DFT results

rhombohedral Co1 O1 Pt1 Se1 in R3m, #160 by DFT-PBE (remark: doubtful) → density of states within about 0.2 eV of the Fermi level 0.450 states/eV per atom